formula	space group	system	theory	theoretical bandgap [eV]
Sr2Mn2OTe2F2	I4/mmm	on the lattice of Sr2Mn2OSe2F2	DFT-HSE06	2.04
Al2SnSe	I-42d	+3% biaxial strain in the (110) plane	DFT-PBEsol	0.48